Calculated properties

[HISS] a regular Ge-Ge bond near the interface of nitrided GeO2 on Ge(001), 1.1 Å into the Ge from interface 2, at a site bonded to 3 Ge + 1 N (remark: one site in one model; its rebonding leaves an atom further out short of a bond; the same calculation in HSE06 missed its lab check): disproportionation energy U_eff for 2 D^q → D^(q+1) + D^(q−1), q = +1 = -1.46 eV
[LDA on r²SCAN+rVV10 geometries] polar o-phase (Pca21) Hf0.5Zr0.5O2 (010) film with 6 layers of metal ions and vacuum on both sides, polar axis c, Hf and Zr in alternate planes, with 1 HF taken up on each face per 27 Å² cell (remark: not checked against measurements; the bare film is only metastable): integral adsorption energy per HF, starting from the uncovered film (negative for exothermic uptake) = -2.558 eV
[PBEsol on HSE06 geometries] hafnon (HfSiO4), Al–H complex (Al_{Si}–H_{i}), charge +1, spin 1/2, about C1 symmetry, nucleus: O with 1 Al at 1.81 Å and 2 Hf at 2.20 to 2.33 Å, with the most spin: ¹⁷O isotropic hyperfine coupling constant = -18.7 MHz, anisotropic ¹⁷O hyperfine coupling constant b (A∥ = a + 2b) = -68.1 MHz, ¹⁷O quadrupolar coupling constant C_Q = -6.49 MHz, spin density integrated over the atom's Voronoi cell = 0.466 electrons
[r²SCAN+rVV10] Na_1 on monolayer WSe2: shortest interatomic distance to Se at the top of the lowest hopping barrier = 2.88 angstrom, vertical distance above the clean surface's outermost atom at the saddle of the minimum-barrier hop = 2.37 angstrom, q_Bader(TS), lowest-barrier hop = 0.72 e, magnitude of the adatom's Hirshfeld spin moment at the transition state of the lowest-barrier hop = 0.24 μ_B
[DD-PBE0] one F atom replacing one O atom in amorphous In-Ga oxide (In:Ga atomic ratio 1:2), at an O site originally bonded to Ga at 1.83 Å, In at 2.06 Å, In at 2.15 Å (remark: a learned potential made the glass; not checked against measurements; one site in one model; it settled at another place or with other bonds; includes a lasting rearrangement of the glass): Fermi level, counted upwards from the conduction band minimum, at which the ion takes two electrons and parts into a neutral O vacancy and a distant ion (charge +1) = -0.29 eV
[DFT-r2SCAN] an N vacancy with added Cl near the interface of Si3N4 on the polar faces of Al0.25Ga0.75N, 1.2 Å into the amorphous Si3N4 from interface 1, the metal face, (0001), of Al0.25Ga0.75N against Si3N4 (remark: one site in one model; not checked against measurements): binding energy of Cl relative to a free Cl atom (positive if bound), charge state +2 before and after binding = 4.11 eV, binding energy of Cl relative to a free Cl atom (positive if bound), charge state +1 before and after binding = 1.38 eV, Cl binding energy E_b (free-atom reference, E_F at the Al0.25Ga0.75N VBM, positive = bound) = 3.43 eV, Cl binding energy relative to the gas-phase atom (positive when bound, E_F midway between the VBM and CBM of Al0.25Ga0.75N) = 2.81 eV
[DFT-r2SCAN] zinc-blende ZnSe (F-43m), Li–vacancy complex (LiZn–VSe), in its lowest form at each charge (remark: not checked against measurements): relaxation volume in charge state -1 with the Fermi level at the valence band maximum = -19.6 Å^3, relaxation volume in charge state -1 with the Fermi level at the conduction band minimum = -30.1 Å^3, minimum dE_f/dε over defect orientations for biaxial tensile strain in the (001) plane, q = -1, E_F at the VBM = 48 meV/%, maximum dE_f/dε over defect orientations for biaxial tensile strain in the (001) plane, q = -1, E_F at the VBM = 101 meV/%, lowest slope of formation energy vs. tensile strain among defect orientations, uniaxial stress along [110], charge -1, Fermi level at the valence band maximum = 19 meV/%, maximum strain derivative of the defect formation energy over orientations, uniaxial tension along [110], charge state -1, Fermi level at the VBM = 82 meV/%
[LAK on r²SCAN geometries] amorphous Ga-Zn oxide (Ga:Zn = 2:1), O atom (bonded to 1 Ga and 2 Zn at 1.81 to 1.96 Å), defect-free, quenched sample 5 (remark: such values missed their lab check; a learned potential made the glass): ¹⁷O C_Q = 4.74 MHz
[rev-vdW-DF2//r²SCAN+rVV10] β-Si3N4(0001) with surface densities of 6.0 NH2/nm² and 6.0 NH/nm², etch step (*N)2Si(OH)2 + H3PO4(g) → (*N)Si(OH)2(OPO(OH)2)···*NH (H3PO4 adding across the Si-N back bond; once the site has reacted with 1 H2O; the site also has a dative bond to *NH2), 1.50 nm² cell (remark: r2SCAN+rVV10 missed its lab check on barriers; a higher saddle may lie on the way): activation barrier relative to the adsorbed state = 0.86 eV, E_TS relative to the separated reactants = -0.55 eV, reverse activation barrier relative to an intermediate = 0.36 eV, overall barrier (largest rise from any state to a later one) = 0.86 eV
[DFT-PBEsol] θ_O = 0.5 ML on Mo(110), threefold hollow sites, (2×1), band of the symmetric Mo-S stretch of SH bonded to three Mo (one mode per cell) at the reacting site after the step H2S → SH* + H* (H2S dissociates at a bond to H), 1.1 nm² cell (remark: not checked against measurements; the product may have lower forms): infrared intensity per cell for polarization perpendicular to the surface = 1.1 km/mol
[DD-PBE0 on HSE06 geometries] monoclinic HfO2, Ba substitutional on Hf (BaHf), charge -1, spin 1/2, about C1 symmetry, nucleus: Hf with 7 O at 1.98 to 2.33 Å, 2.28 Å from the atom with the most spin (remark: this charge is never the stable one; the isotropic part lacks core polarization): Hf-177 isotropic HFCC = -19.4 MHz, ¹⁷⁷Hf anisotropic hyperfine parameter b (A∥ = a + 2b) = -0.61 MHz
[r²SCAN+rVV10 on rev-vdW-DF2 geometries] bare WC(0001), ending in W, ordered monolayer of the amine C18H39N (R-NH2 → RNH2*, R = octadecyl), 4.55 molecules per nm², 1 per cell (remark: not checked against measurements): reaction energy per molecule relative to the uncoated surface and gas-phase molecules (negative = favorable) = -2.66 eV, work function of the unfunctionalized surface = 5.15 eV
[transition-state theory on r²SCAN+rVV10] one Cl atom on free-standing graphene with a divacancy (remark: not checked against measurements; bonds of the sheet break open; rough, by a factor of ten or more; no tunnelling): log_10[k(25 °C)/s⁻¹] for crossing the sheet-penetration barrier from the site where it lands = -12.3, log₁₀ of the TST pre-exponential factor in s⁻¹ for through-sheet crossing from the landing site, 25 °C = 11.9, log_10[k(400 °C)/s⁻¹] for crossing the sheet-penetration barrier from the site where it lands = 1.2, log₁₀ of the TST pre-exponential factor in s⁻¹ for through-sheet crossing from the landing site, 400 °C = 11.9
[r²SCAN+rVV10] NF3 adsorbed on W(110), with half a layer of O in threefold hollows (2×1), coverage 0.88 per nm², intact (remark: at best metastable, as a reacted form is lower in r2SCAN+rVV10): deformation energy of the surface = 0.03 eV, deformation energy of the adsorbate = 0.01 eV, interaction energy (E_int) of the distorted fragments, adsorbate and surface = -0.33 eV, nonlocal correlation contribution to the adsorption energy (dispersion) = -0.24 eV, change in vibrational zero-point energy (ZPE) due to adsorption = 0.02 eV, largest harmonic wavenumber of the adsorbed species = 1016 cm⁻¹
[optB88-vdW//rev-vdW-DF2] SiHI2 adsorbed on Si-terminated tetragonal WSi2(112) precovered with 14.5 Si per nm², 1.24 nm² cell (remark: the same calculation in rev-vdW-DF2 missed its lab check on clean surfaces; an adsorbed state may be short-lived; the search may have missed a lower arrangement of the layer): formation energy relative to HI(g), SiH4(g) and H2(g) = -2.83 eV, adsorption energy difference from the bare surface (positive if weaker) = -0.03 eV
[DFT-r2SCAN] amorphous ternary oxide containing indium and zinc in a mole ratio of 1 to 2, Zn atom (bonded to 5 O; 2.71 Å from the defect) at interstitial H (charge +1; as a hydroxyl; nearest metals Zn at 2.5 Å, Zn at 2.5 Å, Zn at 2.7 Å, Zn at 2.7 Å and In at 2.8 Å) (remark: not checked against measurements; a learned potential made the glass; without the cell's charged background, about 0.2 eV higher per unit of positive charge; with the core hole its sign may differ): initial-state zinc 1s core-electron binding energy minus its mean value in the film without defects = 0.02 eV, Zn 1s binding energy shift in the initial-state approximation, relative to the same atom without the defect = -0.15 eV
[r²SCAN+rVV10] a shorted capacitor of tetragonal (P4mm) PbTiO3 (001) between Ag(001) electrodes, 16 cation planes thick, ending in TiO2 below and PbO above, fcc Ag strained to fit the film, abrupt single-domain model, polarized toward the top interface, reached by spontaneous reversal from the opposite polarity, planes counted from the interface that the polarization points away from (remark: not checked against measurements; the electrode is strained by up to 5.0%): average cation Bader charge in cation layer 13 = 2.30 e, average cation Bader charge in cation layer 14 = 1.43 e, average cation Bader charge in cation layer 15 = 2.30 e, average cation Bader charge in cation layer 16 = 1.10 e
[HSE06-D3(BJ)//r²SCAN+rVV10 with a ωB97M-V cluster correction] Si(100)-(2×1), with one H on each dimer atom, reaction Si-H* + AlMeCl2 → Si-AlCl2* + CH4 (ligand exchange on a hydrogen-ended surface), 1.18 nm² cell (remark: not checked against measurements): adsorption energy prior to reaction (negative values indicate binding) = -0.73 eV, reaction energy from separated reactants to separated products = -0.60 eV, reaction energy ΔE from non-interacting reactants to adsorbed products, desorption not included = -0.80 eV, desorption energy of the gaseous byproduct = 0.20 eV
[DFT-HSE06] wurtzite AlN, aluminum–nitrogen divacancy (VAl–VN), net spin 0 μB at charge 0 and 1 μB at charge -1: (0/-) defect level above the top of the valence band = 2.39 eV, (0/-) defect level below the bottom of the conduction band = 3.21 eV
[DFT-r2SCAN] Si3Ge (space group P-4m2) with substitutional P occupying 0.521% of the Si sublattice (1.9×10²⁰ atoms/cm³), ordered alloy, periodic array of neutral dopants, site beside 4 Si, at the undoped r2SCAN lattice, site symmetry -42m (remark: not checked against measurements; another form is close in energy, and other methods may prefer it): average bond length around P = 2.351 angstrom, displacement Δr of P relative to the host lattice site = 0.00 angstrom, average bond length of the replaced host atom before doping = 2.362 angstrom
[LAK on r²SCAN geometries] amorphous In-Ga oxide (In:Ga = 1:5), H atom (neighbours Ga at 1.62 Å (which has 4 O), Ga at 1.89 Å (4 O); nearest O at 2.48 and 2.63 Å) at an O vacancy with one H 3.2 Å away (charge -1; as H on metal; the missing O was bonded to 3 Ga; the metals nearest to the vacant site are Ga at 1.6 Å, In at 1.8 Å, Ga at 2.1 Å, Ga at 3.1 Å and Ga at 3.4 Å) (remark: such values missed their lab check, which had only other elements; a learned potential made the glass; metals trap two of the electrons, and in HSE06 such forms are almost never as stable as charge +1): C_Q (e²qQ/h) of ²H = 0.093 MHz, η (EFG) = 0.03
[HISS] (V_O + 2H) defect near the interface of HfO2 with the Ge(001) substrate, 0.4 Å into the amorphous HfO2 from interface 1, the upper (001) face of Ge against HfO2 (remark: one site in one model; one charge is only metastable; the passivant doesn't stay bonded at the defect; an unsure charge correction; the same calculation in HSE06 missed its lab check): +3/+2 CTL with respect to the VBM of Ge = -0.30 eV
[DFT-HSE06] V_Ga near the SiO2/GaN(1-100) interface, 0.6 Å into the GaN from interface 2, at a site bonded to 3 N + 1 O, Fermi level at the VBM of GaN, against α-Ga (remark: one site in one model; not converged with the cell's size; a hybrid's energy for a metal is a doubtful reference; not checked against measurements): E^f (q = -3) = 14.55 eV
[DFT-r2SCAN] amorphous In-Ga-Zn-O (In:Ga:Zn = 2:1:1), O atom (bonded to 2 In and 1 Ga; 3.21 Å from the defect) at interstitial H (charge -1; as H on metal; nearest metals In at 1.8 Å, In at 2.7 Å, Zn at 2.8 Å, Zn at 2.9 Å and Zn at 3.5 Å) (remark: not checked against measurements; a learned potential made the glass; usually not the lowest form at this charge; without the cell's charged background, about 0.2 eV higher per unit of positive charge; with the core hole its sign may differ): initial-state oxygen 1s core-electron binding energy minus its mean value in the film without defects = -0.14 eV, O 1s binding energy shift in the initial-state approximation, relative to the same atom without the defect = 0.07 eV
[r²SCAN-D4 on a saddle from the learned potential OrbMol-v2] reaction Ir(hfac)(CO)2 + HCOOH → Ir(HCOO)(CO)2 + Hhfac in the gas phase, Hhfac: hexafluoroacetylacetone (enol), hfac: hexafluoroacetylacetonate (remark: not checked against measurements; DFT didn't confirm this saddle): singlet transition-state energy without ZPE relative to the free reactants = 10.4 kJ/mol
[DFT-r2SCAN] TaB2 (P6/mmm), Bi substitutional on B (BiB) (remark: not checked against measurements; the ideal crystal is unstable in this method): heat of solution of bismuth (references: bulk Bi and bulk B) = 13.26 eV
[RPBE//r²SCAN+rVV10] hydroxylated (0001) surface of α-Al2O3 with a bridging OH density of 15.3 nm⁻², reaction O-H* + Cu(dmap)2 → O-Cu(dmap)* + Hdmap (first ligand exchange; dmap = 1-dimethylamino-2-propoxo), 1.37 nm² cell (remark: r2SCAN+rVV10 missed its lab check on barriers; a higher saddle may lie on the way): activation barrier relative to the adsorbed state = 0.97 eV, TS energy vs. separated reactants = 1.68 eV, activation energy of the reverse reaction starting from the adsorbed products = 0.10 eV, energetic span δE, max(E_j − E_i) with state j after state i, desorption included = 1.68 eV
[optB86b-vdW on r²SCAN geometries] Ti3SiC2 (P63/mmc), Ga substitutional on C (GaC) (remark: not checked against measurements): heat of solution of gallium (references: bulk Ga, diamond-phase carbon) = 4.43 eV
[r²SCAN on HSE06 geometries] rutile GeO2 (P42/mnm), vanadium substitutional on Ge, charge -1, spin 1, about D2h symmetry, nucleus: O with 2 Ge at 1.84 to 1.85 Å and 1 V at 1.97 Å, 1.97 Å from the atom with the most spin, mean of 4 alike (remark: the sign means little, as η is near 1): ¹⁷O quadrupolar coupling constant C_Q = -6.08 MHz
[B3LYP-D4/C-PCM] the third transition state in the aqueous cleavage of the Si-N bond of Si(NH2)(OH)2-NH2 (a cluster model of silicon nitride) by F⁻ with NH4⁺, 3 further explicit waters, etchant at 1 mol/L, its parts already together, associative path; at this point: Si-N breaks: Si–N distance to the leaving group = 2.591 angstrom, absolute value of the imaginary frequency = 72 cm⁻¹
[DFT-HSE06] monoclinic Ga2O3, Au substitutional on Ga (AuGa), charge -1, spin 1/2, on the Ga site with 6 O at a mean 2.00 Å, about C1 symmetry, nucleus: Ga with 4 O at 1.80 to 1.86 Å, 3.37 Å from the atom with the most spin (remark: the isotropic part lacks core polarization): ⁶⁹Ga isotropic hyperfine coupling = 14.0 MHz, ⁶⁹Ga anisotropic hyperfine parameter b (A∥ = a + 2b) = 2.09 MHz
[HSE06 at r²SCAN's lattice] cubic Sc2O3 (Ia-3), N–Zr complex (NO–ZrSc), charge 0, C1 symmetry, local vibrational mode: the only one (remark: its lab check passed, but had no case like this): harmonic vibrational wavenumber = 764 cm⁻¹